r2SCAN+U gives Mn2P5O16 in P2/c an n-type DOS effective mass of 5.6 m_e, an effective density of states in the conduction band at 300 K of 3.3e+20 cm⁻³, an energy offset of the next same-spin conduction band of 0.00 eV, an E_CBM(opposite spin) − E_CBM of 2.43 eV, a hole effective mass of 4.2 m_e and a mdh* of 4.6 m_e. r2SCAN+rVV10 predicts that yttrium scandium telluride (YScTe₃) in P2₁/m has an n-type DOS effective mass of 2.8 m_e, an effective density of states in the conduction band at 300 K of 1.2e+20 cm⁻³, an energy of the next conduction band above the lowest one of 0.00 eV, a hole effective mass of 0.47 m_e, a mdh* of 0.54 m_e and a valence-band effective DOS at 300 K of 1e+19 cm⁻³. r²SCAN gives LiRa4Bi3O12 in Im-3m an n-type DOS effective mass of 0.30 m_e, an effective density of states in the conduction band at 300 K of 4.2e+18 cm⁻³, an energy of the next conduction band above the lowest one of 3.47 eV, a hole effective mass of 3.2 m_e, a mdh* of 9.4 m_e and a valence-band effective DOS at 300 K of 7.2e+20 cm⁻³. r2SCAN+rVV10 predicts that AuCeBaSe₂S in Cmcm has an n-type DOS effective mass of 1.0 m_e, an effective density of states in the conduction band at 300 K of 2.7e+19 cm⁻³, an energy offset of the next same-spin conduction band of 0.03 eV, a mdh* of 29 m_e, a valence-band effective DOS at 300 K of 3.9e+21 cm⁻³ and a splitting between the top valence band and the next same-spin band of 0.00 eV. r2SCAN+U+rVV10 predicts that rubidium manganese chloride (RbMn₂Cl₅) in Cmcm has an n-type DOS effective mass of 9.2 m_e, an effective density of states in the conduction band at 300 K of 7e+20 cm⁻³, an energy offset of the next same-spin conduction band of 0.00 eV, a hole effective mass of 20 m_e, a mdh* of 15 m_e and a valence-band effective DOS at 300 K of 1.5e+21 cm⁻³. r²SCAN predicts that ZnCa₂AsP in P2₁/m has an n-type DOS effective mass of 0.53 m_e, an effective density of states in the conduction band at 300 K of 9.8e+18 cm⁻³, an energy of the next conduction band above the lowest one of 0.62 eV, a hole effective mass of 0.40 m_e, a mdh* of 0.54 m_e and a valence-band effective DOS at 300 K of 9.9e+18 cm⁻³. r2SCAN+rVV10 gives moschelite (HgI) an n-type DOS effective mass of 0.61 m_e, an effective density of states in the conduction band at 300 K of 1.2e+19 cm⁻³, an energy of the next conduction band above the lowest one of 3.31 eV, a hole effective mass of 0.66 m_e, a mdh* of 2.6 m_e and a valence-band effective DOS at 300 K of 1e+20 cm⁻³. r2SCAN+rVV10 gives C₁₂H₈N₂O₄S₂ in C2/c an n-type DOS effective mass of 13 m_e, an effective density of states in the conduction band at 300 K of 1.2e+21 cm⁻³, an energy of the next conduction band above the lowest one of 0.00 eV, a hole effective mass of 14 m_e, a mdh* of 12 m_e and a valence-band effective DOS at 300 K of 1e+21 cm⁻³.